## Ba2BiTaO6 in C2/m, Pb on Bi's site, in the growth that favours it most
r²SCAN with HSE06 band edges results
remark: The perfect crystal gains by a distortion that a defect or a carrier set off in another calculation, so it is probably unstable at 0 K, and these numbers are for the undistorted form
midgap formation energy: -0.59 eV

## magnesia, In replacing Mg, under the most favorable growth conditions for the defect
r²SCAN with HSE06 band edges results
remark: further charges may be stable
midgap formation energy: 0.75 eV

## triclinic Hf7ZrO16 in P1, N replacing O, 1a site at x = 0.68, y = 0.43, z = 0.3, growth conditions giving the lowest defect formation energy
r²SCAN with HSE06 band edges results
remark: further charges may be stable
midgap formation energy: 1.13 eV

## triclinic Hf3TiO8 in P-1, Al replacing Ti, under the most favorable growth conditions for the defect
r²SCAN with HSE06 band edges results
midgap formation energy: 0.87 eV

## Ba3(PO4)2 in R-3m, Eu on Ba's site, site 3a at 0 0 0, in the growth that favours it most
r²SCAN with HSE06 band edges results
midgap formation energy: 0.32 eV

## tetragonal BaCuSeF in P4/nmm, O replacing F, under the most favorable growth conditions for the defect
r²SCAN with HSE06 band edges results
midgap formation energy: -0.51 eV

## InNbO4 in P2/c, V on Nb's site, in the growth that favours it most
r²SCAN with HSE06 band edges results
midgap formation energy: 0.51 eV

## BaPd(PO4)2 in C2/m, Cr on Pd's site, in equilibrium with the phases into which the crystal would decompose
r²SCAN with HSE06 band edges results
remark: further charges may be stable
midgap formation energy: 0.04 eV

## orthorhombic barium metaniobate in Pbam, Ti replacing Nb, under the most favorable growth conditions for the defect
r²SCAN with HSE06 band edges results
midgap formation energy: 0.44 eV

## orthorhombic Te2SO7 in Pmn21, Sn replacing Te, under the most favorable growth conditions for the defect
r²SCAN+rVV10 with HSE06 band edges results
remark: further charges may be stable; The perfect crystal gains by a distortion that a defect or a carrier set off in another calculation, so it is probably unstable at 0 K, and these numbers are for the undistorted form
midgap formation energy: 0.49 eV

## monoclinic Li6Ho(BO3)3 in P21/c, Mg replacing Ho, under the most favorable growth conditions for the defect
r²SCAN with HSE06 band edges results
remark: further charges may be stable
midgap formation energy: 0.22 eV

## rhombohedral samarium oxide fluoride, F-on-O antisite, under the most favorable growth conditions for the defect
r²SCAN with HSE06 band edges results
midgap formation energy: -1.60 eV

## triclinic Hf2ON2 in P1, Fe replacing Hf, 1a site at x = 0.04, y = 0.25, z = 0.78, growth conditions giving the lowest defect formation energy
r²SCAN with HSE06 band edges results
remark: further charges may be stable
midgap formation energy: 2.78 eV

## monoclinic HfGe2O6 in C2/c, Cl replacing O, at (0.13, 0.49, 0.95), Wyckoff 8f, defect E_form minimized over allowed chemical potentials
r²SCAN with HSE06 band edges results
midgap formation energy: 0.59 eV

## baddeleyite-type hafnium dioxide, Al replacing Hf, under the most favorable growth conditions for the defect
r²SCAN with HSE06 band edges results
midgap formation energy: 0.92 eV

## triclinic Ca2Mg(PO4)2·2H2O in P-1, Ca-on-Mg antisite, under the most favorable growth conditions for the defect
r²SCAN with HSE06 band edges results
midgap formation energy: 0.75 eV

## trigonal BaBi2O6 in P-31m, W replacing Bi, equilibrated with the crystal's decomposition phases
r²SCAN with HSE06 band edges results
midgap formation energy: 0.45 eV

## MgGa2SiN4 in I-42m, Tm on Mg's site, in the growth that favours it most
r²SCAN with HSE06 band edges results
midgap formation energy: 0.53 eV

## hexagonal SrHfSi3O9 in P-6c2, Al replacing Si, under the most favorable growth conditions for the defect
r²SCAN with HSE06 band edges results
remark: further charges may be stable
midgap formation energy: 0.68 eV

## Y2OS2 in P21/c, S on O's site, in the growth that favours it most
r²SCAN with HSE06 band edges results
midgap formation energy: 1.58 eV

## tetragonal BaMgO2 in P4/nmm, Ba interstitial, under the most favorable growth conditions for the defect
r²SCAN with HSE06 band edges results
remark: further charges may be stable
midgap formation energy: 2.30 eV

## layered lithium niobite, S replacing O, under the most favorable growth conditions for the defect
r²SCAN with HSE06 band edges results
midgap formation energy: 1.69 eV

## rhombohedral Ba3W2O9 in R-3c, vanadium replacing W, under the most favorable growth conditions for the defect
r²SCAN with HSE06 band edges results
remark: further charges may be stable
midgap formation energy: 0.92 eV

## hexagonal scandium(III) selenite in P63/m, Gd replacing Sc, under the most favorable growth conditions for the defect
r²SCAN with HSE06 band edges results
midgap formation energy: 0.54 eV

## hexagonal BaTiO3 in P63/mmc, Cl on O's site, site 6h at 0.52 0.04 0.25, in the growth that favours it most
r²SCAN with HSE06 band edges results
remark: further charges may be stable; The perfect crystal gains by a distortion that a defect or a carrier set off in another calculation, so it is probably unstable at 0 K, and these numbers are for the undistorted form
midgap formation energy: -0.02 eV

## orthorhombic silver metasilicate in P212121, Al replacing Si, equilibrated with the crystal's decomposition phases
r²SCAN with HSE06 band edges results
remark: further charges may be stable
midgap formation energy: 0.81 eV

## monoclinic magnesium germanium nitride in Cm, Al replacing Ge, lattice site 2a (0.75 0 0.27), host decomposition products as atomic reservoirs
r²SCAN with HSE06 band edges results
remark: further charges may be stable
midgap formation energy: 0.65 eV

## rhombohedral MgCdO2 in R3m, Li replacing Cd, under the most favorable growth conditions for the defect
r²SCAN with HSE06 band edges results
remark: further charges may be stable
midgap formation energy: 1.13 eV

## B1 yttrium mononitride, Ca replacing Y, under the most favorable growth conditions for the defect
r²SCAN with HSE06 band edges results
midgap formation energy: 0.53 eV

## rhombohedral Ba2SrTeO6 in R-3, H at an interstitial site, under the most favorable growth conditions for the defect
r²SCAN with HSE06 band edges results
midgap formation energy: 0.95 eV

## monoclinic K3VO3S in P21/m, S-on-O antisite, crystallographic site 2e at (0.69, 0.25, 0.52), synthesis conditions most favoring the defect
r²SCAN with HSE06 band edges results
remark: further charges may be stable
midgap formation energy: 0.38 eV

## BaSn2O3 in C2/c, La on Ba's site, in the growth that favours it most
r²SCAN with HSE06 band edges results
remark: further charges may be stable
midgap formation energy: 0.60 eV